Calculations on Li7Mg6 [R-3m] with r2SCAN meta-GGA yield a net magnetic moment of 0.00 μB/atom. With r2SCAN meta-GGA, we obtain for O12Os2Y5 [C2/m] a net magnetic moment of 0.00 μB/atom. With r2SCAN meta-GGA, we obtain for Cr7O32SeSr8 [P1] a net magnetic moment of 0.00 μB/atom. With r2SCAN meta-GGA, we obtain for BaAu2F8 [I-4] a net magnetic moment of 0.00 μB/atom. Calculations on AsCu3S2Se2 [C2] with r2SCAN meta-GGA yield a net magnetic moment of 0.00 μB/atom. With rev-vdW-DF2, we obtain for SbSiTe3 [R-3] a net magnetic moment of 0.00 μB/atom. Calculations on BaMgPb11 [C2/m] with r²SCAN+rVV10 yield a net magnetic moment of 0.00 μB/atom. Calculations on Ca8CrMo15O32 [C2/m] with r²SCAN+U yield a net magnetic moment of 0.00 μB/atom. With r2SCAN meta-GGA, we obtain for WNi2 [Immm] a net magnetic moment of 0.00 μB/atom. With r2SCAN meta-GGA, we obtain for Cd15Hg16O16ReSe16 [P1] (remark: the magnetic order is undecided) a net magnetic moment of 0.05 μB/atom. With r2SCAN meta-GGA, we obtain for Ti5Ru6Al [Immm] a net magnetic moment of 0.00 μB/atom. Calculations on BiInSn4 [C2/m] with r2SCAN meta-GGA yield a net magnetic moment of 0.00 μB/atom. Calculations on BrKO2S [Pmmn] with r²SCAN+rVV10 yield a net magnetic moment of 0.00 μB/atom. Calculations on MoO3Y [Pnma] with r²SCANh yield a net magnetic moment of 0.00 μB/atom. Calculations on TiAs2O7 [C2/c] with r2SCAN meta-GGA yield a net magnetic moment of 0.00 μB/atom. With HSE06 hybrid DFT, we obtain for Ba3Fe3NbO14Si2 [P321] (remark: the magnetic order is undecided) a net magnetic moment of 0.22 μB/atom. With HSEsol, we obtain for ZnBeTe2 [P-4m2] a net magnetic moment of 0.00 μB/atom. With r2SCAN meta-GGA, we obtain for O11Sr4Ti4 [Amm2] (remark: the magnetic order is undecided) a net magnetic moment of 0.10 μB/atom. Calculations on B3Ru2 [P6_3/mmc] with DFT-LDA yield a net magnetic moment of 0.00 μB/atom. With r²SCAN0, we obtain for AsO28Sc8Si7 [Cm] (remark: the magnetic order is undecided) a net magnetic moment of 0.02 μB/atom. With r2SCAN meta-GGA, we obtain for HfWN2 [P-6m2] a net magnetic moment of 0.00 μB/atom. Calculations on AuRbSe3Sn [C2/m] with r²SCAN+rVV10 yield a net magnetic moment of 0.00 μB/atom. Calculations on Al2Ti [I4_1/amd] with r2SCAN meta-GGA yield a net magnetic moment of 0.00 μB/atom. With r²SCAN+rVV10, we obtain for Mg2PSb3Sn2 [C2] a net magnetic moment of 0.00 μB/atom.